Simulation summary

When an O atom (bonded to 1 In, 2 Ga and 1 Zn; 2.89 Å from the defect) at an O vacancy (charge +2; the missing O was bonded to 1 In, 1 Ga and 1 Zn; nearest metals In at 1.9 Å, Zn at 2.0 Å, Ga at 2.5 Å, Ga at 3.1 Å and Ga at 3.3 Å) in amorphous InGaZnO4 (cooled at 270 K/ps) is calculated with r2SCAN (remark: such values missed their lab check; a learned potential made the glass), the NQCC C_Q for ¹⁷O is 1.47 MHz and the quadrupolar asymmetry is 0.56. When an O atom (bonded to 1 In and 3 Zn; 2.74 Å from the defect) at an O vacancy (charge 0; the missing O was bonded to 1 In and 3 Zn; nearest metals In at 1.2 Å, Zn at 2.0 Å, Zn at 2.4 Å, Zn at 2.8 Å and Zn at 3.3 Å) in a-In–Ga–Zn–O with cation ratio In:Ga:Zn = 3:1:1 is calculated with HSE06 on r2SCAN geometries (remark: such values missed their lab check; a learned potential made the glass), the NQCC C_Q for ¹⁷O is 1.70 MHz. When an O atom (bonded to 3 In and 1 Ga at 2.05 to 2.31 Å) in a-In–Ga–Zn–O with cation ratio In:Ga:Zn = 2:1:1 (defect-free, quenched sample 1) is calculated with LAK on r2SCAN geometries (remark: such values missed their lab check; a learned potential made the glass), the NQCC C_Q for ¹⁷O is -2.44 MHz. When an O atom (bonded to 1 In, 1 Ga and 1 Zn at 1.88 to 2.09 Å) in a-In–Ga–Zn–O with cation ratio In:Ga:Zn = 2:1:2 (defect-free, quenched sample 1) is calculated with r2SCAN with semicore states (remark: such values missed their lab check; a learned potential made the glass), the NQCC C_Q for ¹⁷O is 4.30 MHz. We ran r2SCAN on an O atom (bonded to 2 Ga and 1 Zn; 3.67 Å from the defect) at an O vacancy holding one H (charge +1; as H on metal; the missing O was bonded to 3 Ga and 1 Zn; nearest metals Ga at 1.8 Å, Ga at 2.2 Å, Ga at 2.3 Å, Zn at 2.3 Å and Ga at 2.9 Å) in a-In–Ga–Zn–O with cation ratio In:Ga:Zn = 1:3:2 (remark: such values missed their lab check; a learned potential made the glass) and found that its NQCC C_Q for ¹⁷O is 5.51 MHz and its quadrupolar asymmetry is 0.62. We ran HSE06 on r2SCAN geometries on an O atom (bonded to 3 Ga at 1.85 to 1.97 Å) in amorphous indium-gallium oxide (1:5 In:Ga) (defect-free, quenched sample 2) (remark: such values missed their lab check; a learned potential made the glass) and found that its NQCC C_Q for ¹⁷O is 7.57 MHz. We ran LAK on r2SCAN geometries on an O atom (bonded to 3 Ga; 3.51 Å from the defect) at interstitial H (charge -1; as a hydroxyl; nearest metals Ga at 2.4 Å, In at 2.5 Å, Ga at 3.0 Å, In at 3.3 Å and Ga at 3.3 Å) in a-In–Ga–Zn–O with cation ratio In:Ga:Zn = 1:2:1 (remark: such values missed their lab check; a learned potential made the glass; metals trap two of the electrons, and in HSE06 such forms are almost never as stable as charge +1; includes a lasting rearrangement of the glass) and found that its NQCC C_Q for ¹⁷O is 4.97 MHz. When an O atom (bonded to 2 Ga and 1 Zn; 2.77 Å from the defect) at an O vacancy holding one H (charge -1; as H on metal; the missing O was bonded to 1 In, 1 Ga and 2 Zn; nearest metals Zn at 1.6 Å, In at 1.6 Å, Zn at 2.1 Å, Zn at 2.4 Å and Ga at 2.9 Å) in amorphous In-Ga-Zn oxide (In:Ga:Zn = 1:1:4) is calculated with r2SCAN (remark: such values missed their lab check; a learned potential made the glass; it may ionize in a larger cell; metals trap two of the electrons, and in HSE06 such forms are almost never as stable as charge +1), the NQCC C_Q for ¹⁷O is 4.95 MHz and the quadrupolar asymmetry is 0.34. When an O atom (bonded to 4 In at 2.11 to 2.30 Å) in amorphous form of In₂O₃ (defect-free, quenched sample 2) is calculated with r2SCAN (remark: such values missed their lab check; a learned potential made the glass), the NQCC C_Q for ¹⁷O is -2.04 MHz and the quadrupolar asymmetry is 0.18. We ran LAK on r2SCAN geometries on an O atom (bonded to 2 In and 1 Ga; 3.10 Å from the defect) at interstitial H (charge -1; as a hydroxyl; nearest metals Ga at 2.5 Å, Ga at 2.7 Å, In at 2.8 Å, In at 3.0 Å and Ga at 3.2 Å) in amorphous In-Ga-Zn oxide (In:Ga:Zn = 2:3:1) (remark: such values missed their lab check; a learned potential made the glass; it may ionize in a larger cell; metals trap two of the electrons, and in HSE06 such forms are almost never as stable as charge +1) and found that its NQCC C_Q for ¹⁷O is 4.18 MHz. We ran r2SCAN with semicore states on an O atom (bonded to 3 In and 1 Zn at 2.06 to 2.30 Å) in amorphous indium-zinc oxide (1:1 In:Zn) (defect-free, quenched sample 3) (remark: such values missed their lab check; a learned potential made the glass) and found that its NQCC C_Q for ¹⁷O is -2.83 MHz. When an O atom (bonded to 2 In and 1 Ga; 2.65 Å from the defect) at interstitial H (charge -1; as H on metal; nearest metals Ga at 1.8 Å, In at 2.0 Å, In at 2.7 Å, In at 3.1 Å and In at 3.4 Å) in amorphous In-Ga oxide (In:Ga = 1:1) is calculated with HSE06 on r2SCAN geometries (remark: such values missed their lab check; a learned potential made the glass; usually not the lowest form at this charge; includes a lasting rearrangement of the glass), the NQCC C_Q for ¹⁷O is -3.08 MHz. When an O atom (bonded to 3 Ga; 3.47 Å from the defect) at an O vacancy (charge +2; the missing O was bonded to 3 Ga; nearest metals Ga at 2.2 Å, Ga at 2.4 Å, Ga at 2.7 Å, Ga at 3.4 Å and Ga at 3.5 Å) in amorphous form of Ga₂O₃ is calculated with LAK on r2SCAN geometries (remark: such values missed their lab check; a learned potential made the glass), the NQCC C_Q for ¹⁷O is 5.79 MHz. When an O atom (bonded to 1 Ga and 2 Zn; 3.11 Å from the defect) at an O vacancy (charge 0; the missing O was bonded to 1 In, 1 Ga and 2 Zn; nearest metals Zn at 1.8 Å, Ga at 2.1 Å, In at 2.5 Å, Zn at 2.6 Å and Zn at 2.9 Å) in a-In–Ga–Zn–O with cation ratio In:Ga:Zn = 1:1:2 is calculated with LAK on r2SCAN geometries (remark: such values missed their lab check; a learned potential made the glass), the NQCC C_Q for ¹⁷O is 3.95 MHz. When an O atom (bonded to 3 In and 1 Ga at 1.95 to 2.39 Å) in amorphous In-Ga-Zn oxide (In:Ga:Zn = 3:2:1) (defect-free, quenched sample 2) is calculated with r2SCAN with semicore states (remark: such values missed their lab check; a learned potential made the glass; the sign means little, as η is near 1), the NQCC C_Q for ¹⁷O is 1.92 MHz. When an O atom (bonded to 1 In and 3 Zn; 3.44 Å from the defect) at an O vacancy (charge 0; the missing O was bonded to 1 In and 4 Zn; nearest metals Zn at 1.7 Å, Zn at 1.7 Å, In at 2.3 Å, Zn at 2.3 Å and Zn at 2.4 Å) in amorphous indium-zinc oxide (1:5 In:Zn) is calculated with HSE06 on r2SCAN geometries (remark: such values missed their lab check; a learned potential made the glass; it may ionize in a larger cell), the NQCC C_Q for ¹⁷O is 1.52 MHz. We ran r2SCAN with semicore states on an O atom (bonded to 1 In, 1 Ga and 1 Zn at 1.86 to 2.12 Å) in amorphous In-Ga-Zn oxide (In:Ga:Zn = 1:3:6) (defect-free, quenched sample 1) (remark: such values missed their lab check; a learned potential made the glass) and found that its NQCC C_Q for ¹⁷O is 5.11 MHz.